Crystal & Space group & Case & Method & Remark & Isotropic hyperfine parameter a(⁶⁹Ga) [MHz] & b(⁶⁹Ga) (axial hf term, A∥ = a + 2b) [MHz] \\
\hline
beta-gallium oxide & C2/m & tungsten at the gallium position, charge +2, spin 1/2, on the Ga site with 6 O at a mean 2.00 Å, about Cs symmetry, nucleus: Ga with 6 O at 1.90 to 2.12 Å, 3.14 Å from the atom with the most spin, mean of 2 alike & DD-PBE0 on HSE06 geometries & the isotropic part lacks core polarization & 187 & 3.83 \\
gallium nitride & - & phosphorus at the nitrogen position, charge +1, spin 1/2, about C1 symmetry, nucleus: Ga with 3 N at 1.91 to 1.93 Å and 1 P at 2.25 Å, 2.25 Å from the atom with the most spin & DD-PBE0 on HSE06 geometries & the isotropic part lacks core polarization & -69.3 & 11.5 \\
gallium arsenide & - & interstitial carbon, charge +1, spin 1/2, about C2v symmetry, nucleus: Ga with 4 As at 2.44 to 2.45 Å, 7.33 Å from the atom with the most spin, mean of 4 alike & DD-PBE0 on HSE06 geometries & the isotropic part lacks core polarization & 9.00 & 0.80 \\
InGaZnO4 & P2/m & Pt on Ga's site, Ga and Zn ordered in rows, charge +2, spin 1/2, about C1 symmetry, nucleus: Ga with 5 O at 1.85 to 2.17 Å, 3.45 Å from the atom with the most spin & PBEsol on HSE06 geometries & the isotropic part lacks core polarization & 47.8 & 7.16 \\